Computed values

Formula, Space group, System, Theory, Remark, top zone-centre optical mode [cm^-1]
BaCaMg, P4/nmm, -, HSE06 hybrid DFT, without LO-TO splitting, 182
SrMg2H6, P-31m, "-2.25% biaxial strain in the (11-20) plane, other dimensions held", HSE06 hybrid DFT, without LO-TO splitting, 1394
trigonal MgPd3Ag2, "P-3m1, no. 164", -, r2SCAN meta-GGA, without LO-TO splitting, 244
trigonal Sc6O, "P-31m, no. 162", at 0.5 GPa, MACE-MPA-0 (machine-learned potential), without LO-TO splitting, 379
tetragonal BaZnAg3, "I4mm, no. 107", -, HSE06 hybrid DFT, without LO-TO splitting, 146
trigonal ordered In0.5Al0.5As0.25P0.75, "P3m1, no. 156", -, r2SCAN meta-GGA, without LO-TO splitting, 439
orthorhombic ZrTa2C, "Cmmm, no. 65", -, HSE06 hybrid DFT, without LO-TO splitting, 759
rhombohedral ordered In0.2Ga0.8P0.2As0.8, "R3m, no. 160", "+1.5% biaxial strain in the (0001) plane, other dimensions held", DFT (PBEsol), without LO-TO splitting, 344
cubic RuIr7, "Fm-3m, no. 225", -, PET-OMat-S (machine-learned potential), without LO-TO splitting, 194
AlB2-type TiB2, P6/mmm, -2.25% uniaxial strain along [11-20], HSE06 hybrid DFT, without LO-TO splitting, 987
GaAlB2N4, R3m, at 3 GPa, DFT (PBEsol), without LO-TO splitting, 1158
monoclinic Ca5NbO6, "C2/m, no. 12", "+2.4% uniaxial strain along [100], other dimensions held", r2SCAN meta-GGA, without LO-TO splitting, 425
MnWV4, F-43m, -, r2SCAN meta-GGA, without LO-TO splitting, 427
rhombohedral NbS2H, "R3m, no. 160", -, rev-vdW-DF2, without LO-TO splitting, 1424
orthorhombic Ti2MoAl5, "Pmm2, no. 25", -, DFT (PBEsol), without LO-TO splitting, 369
ZnIr2Se4, Fd-3m, -, PET-OMAD-S (machine-learned potential), without LO-TO splitting, 249